Calculated properties

When YPd2Ga in No. 62 is calculated with r2SCAN, the unscreened free-electron (Drude) plasma energy is 3.55 eV, the lowest bare plasma energy over all polarisations is 2.90 eV, the lowest plasmon frequency is 12.43 eV, the plasmonic FOM (−Re ε/Im ε) at 633 nm is 0.19, the αs (opaque sample) is 43 % and the light transmittance τv of a 10 nm layer is 29 %.